formula  system  method  remark  average electrostatic potential at the atoms of layer 2 relative to those of layer 1 (layers numbered from the bottom) [mV]  average electrostatic potential at the atoms of layer 3 relative to those of layer 2 (layers numbered from the bottom) [mV]  average electrostatic potential at the atoms of layer 4 relative to those of layer 3 (layers numbered from the bottom) [mV]  average electrostatic potential at the atoms of layer 5 relative to those of layer 4 (layers numbered from the bottom) [mV]
5-layer stack of WS2 in AbA CaC AbA CaC AcA stacking  sites lettered from the bottom, anions in capitals  rev-vdW-DF2 with spin-orbit coupling  not checked against measurements  68.0  -59.2  59.0  -8.3